Calculated properties

* initially unpassivated rhodium (111) surface with iodine adsorbed to an areal density of 12.1 atoms/nm², periodic surface cell, 0.75 nm² in area: r2SCAN+rVV10 (remark: a rebuilt layer, which a real surface needn't reach; from a provisional projection; r2SCAN+rVV10's magnetism here may be an artefact) initial mean ICOHP of intact Rh–Rh backbonds, surface Rh later bonded to 1 added I -1.27 eV, ⟨ICOHP⟩ of intact Rh–Rh backbonds, after modification, surface Rh with 1 added I -1.24 eV
* gas-phase reaction Mo(CO)5(PF3) → Mo(CO)4(PF3) + CO: a collision-limit estimate on ωB97M-V//PBE0-D3(BJ) (remark: not checked against measurements) log10 k<sub>∞</sub> (s⁻¹), upper bound, 200 °C 0.9, log10 k<sub>∞</sub> (s⁻¹), upper bound, 300 °C 3.9, log10 k<sub>∞</sub> (s⁻¹), upper bound, 400 °C 6.1
* wurtzite gallium mononitride (P6<sub>3</sub>mc), defect pair of beryllium substituting for gallium and magnesium substituting for gallium, M<sub>tot</sub> = 0 μ_B at q = 0, M<sub>tot</sub> = 1 μ_B at q = -1: HSE06 (remark: one charge is never the lowest (negative U); the spin is unsure; one vibration describes it poorly; from an extrapolated curve; such values missed their lab check) HR factor, q = 0, starting at the q = -1 geometry 13, HR factor, q = -1, starting at the q = 0 geometry 62
* aqueous Ge-O scission with H<sub>3</sub>PO<sub>4</sub> as the etching species (Ge(OH)<sub>3</sub>-OGe(OH)<sub>3</sub> cluster for GeO<sub>2</sub>), no added explicit waters, c(etchant) = 1 mol dm⁻³, via an associative pathway: LC-ωPBE-D3(BJ)/SMD//B3LYP-D4 (remark: this method missed its lab check; the change with temperature is unreliable) log10(k<sub>Eyring</sub>/s⁻¹) per bond at 80 °C with 1 mol/L etchant 7.5, log10(k<sub>Eyring</sub>/s⁻¹) per bond at 160 °C with 1 mol/L etchant 6.7
* regular Si–O bond near the SiO<sub>2</sub>/GaN interface on the polar faces, 1.4 Å into the amorphous SiO2 from interface 2, the N face, (000-1), of GaN against SiO2, total charge 0, reaction: Si-O + H2 → Si-H + H-O: r2SCAN+rVV10 (remark: one path at one site in one model; the bonds that change differ from those named; may include a change elsewhere in the stack; not checked against measurements) E<sub>TS</sub> − E<sub>IS</sub> 2.99 eV, backward barrier 1.25 eV, ΔE = E<sub>final</sub> − E<sub>initial</sub> 1.74 eV
* a single Hf adatom at a close-packed step of Ta(110): transition-state theory on RPBE with PBEsol's prefactor (remark: the same calculation in r2SCAN+rVV10 missed its lab check on barriers) rate constant k(25 °C) per path for hops along the step's lower edge 1.1e+06 s⁻¹, rate constant k(100 °C) per path for hops along the step's lower edge 1.9e+07 s⁻¹, rate constant k(250 °C) per path for hops along the step's lower edge 5e+08 s⁻¹, rate constant k(400 °C) per path for hops along the step's lower edge 3e+09 s⁻¹
* an adatom of I on free-standing monolayer 2H-MoTe2: HSE06 (remark: not checked against measurements) binding energy of the free neutral atom to the sheet (positive if bound) 0.59 eV
* amorphous In-Ga-Zn oxide (In:Ga:Zn = 2:1:2), O atom (of a hydroxyl; neighbours Zn at 2.03 Å (which has 4 O), In at 2.08 Å (5 O); H at 0.973 Å; 0.97 Å from the defect) at an O vacancy holding two H (charge +2; as one H on metal and a hydroxyl; the missing O was bonded to 2 In and 1 Zn; nearest metals In at 1.8 Å, Zn at 2.5 Å, Zn at 2.7 Å, In at 2.8 Å and Zn at 3.2 Å): LAK on r2SCAN geometries (remark: such values missed their lab check; a learned potential made the glass; the structure isn't a minimum in HSE06; includes a lasting rearrangement of the glass; the sign means little, as η is near 1) electric quadrupole coupling constant C_Q of the O-17 nucleus 6.37 MHz, EFG asymmetry parameter η 0.96
* cubic ZrC (zirconium(IV) carbide) (Fm-3m), vacancy-assisted molybdenum migration, Zr-site substitutional–vacancy pair, vacancy also on the Zr site: optB86b-vdW on r2SCAN geometries (remark: not checked against measurements; a lower path may be missing; activation energies built on it missed their lab check) E<sub>m</sub> (3D) 5.68 eV, highest saddle-point energy for solute jumps, relative to the most stable solute–vacancy pair 5.68 eV
* V_OH defect (one H inside an O vacancy) in a-In-Ga-Sn-O with In:Ga:Sn = 1:1:1: HSE06 (relaxed in HSE06) (remark: a learned potential made the glass; not checked against measurements; the RPA puts such levels lower in energy; some of its traps are shallow in r2SCAN, and may ionise in a larger cell; at some sites another trap is over 1 eV lower) standard deviation over sites of the Fermi level at which charge states +1 and -1 have equal formation energy 0.25 eV, site-to-site variation (standard deviation) of the +1/-1 level, after any energetically favourable hop at each charge 0.34 eV
* wurtzite aluminium nitride, defect pair of zinc substituting for aluminum and an aluminum-site vacancy, total magnetic moment 2 μB for q = -2 and 1 μB for q = -3, metastable configuration at q = -3: DD-r2SCAN (remark: the pair isn't bound at some charges) (-2/-3) triple acceptor level above the valence band 3.53 eV, (-2/-3) triple acceptor level below the conduction band 3.12 eV
* freestanding ZrO<sub>2</sub> membrane with (111) faces and 6 cation layers, derived from the monoclinic P21/c polymorph, 2 substitutional La (surface-layer Zr site) and 1 V_O per 49 Å² supercell, clean slab: r2SCAN on r2SCAN+rVV10 geometries (remark: the same calculation in r2SCAN+rVV10 missed its lab check) ΔE<sub>seg</sub> referenced to the film's central layers (negative if exothermic) -1.462 eV per La